Simulation summary

Q: What does r2SCAN+U give for triclinic Cu3CoF8 (No. 1)?
A: The ⟨V_Bader⟩(Cu) is 9.5 Å³, the ⟨V_Bader⟩(Co) is 9.2 Å³ and the ⟨V_Bader⟩(F) is 14.3 Å³.

Q: What does r2SCAN meta-GGA give for Gd4Si3S12 (P21/c)?
A: The ⟨V_Bader⟩(Gd) is 17.1 Å³, the ⟨V_Bader⟩(Si) is 5.3 Å³ and the ⟨V_Bader⟩(S) is 30.0 Å³.

Task: estimate the r2SCAN+rVV10 result for SbOF (P21/c).
Answer: ⟨V_Bader⟩(Sb) 18.6 Å³, ⟨V_Bader⟩(O) 12.7 Å³ and ⟨V_Bader⟩(F) 14.4 Å³

Q: What does r2SCAN meta-GGA give for tetragonal ordered SrGa1.5Al2.5 (No. 115)?
A: The ⟨V_Bader⟩(Sr) is 19.4 Å³, the ⟨V_Bader⟩(Ga) is 25.6 Å³ and the ⟨V_Bader⟩(Al) is 19.9 Å³.

Q: What does r2SCAN meta-GGA give for Li4MnPu3Se8 (R-3m)?
A: The ⟨V_Bader⟩(Li) is 4.1 Å³, the ⟨V_Bader⟩(Mn) is 13.1 Å³, the ⟨V_Bader⟩(Pu) is 20.5 Å³ and the ⟨V_Bader⟩(Se) is 34.9 Å³.

Q: What does r2SCAN meta-GGA give for orthorhombic Ti3Nb2Mo3 (No. 71)?
A: The ⟨V_Bader⟩(Ti) is 10.9 Å³, the ⟨V_Bader⟩(Nb) is 17.8 Å³ and the ⟨V_Bader⟩(Mo) is 21.1 Å³.

Q: What does r2SCAN+rVV10 give for orthorhombic SrNiBi3 (No. 31)?
A: The ⟨V_Bader⟩(Sr) is 20.5 Å³, the ⟨V_Bader⟩(Ni) is 16.5 Å³ and the ⟨V_Bader⟩(Bi) is 34.0 Å³.

Q: What does r2SCAN meta-GGA give for triclinic Na2Li8U11W2O44 (No. 2)?
A: The ⟨V_Bader⟩(Na) is 9.8 Å³, the ⟨V_Bader⟩(Li) is 3.5 Å³, the ⟨V_Bader⟩(U) is 14.2 Å³, the ⟨V_Bader⟩(W) is 9.3 Å³ and the ⟨V_Bader⟩(O) is 15.0 Å³.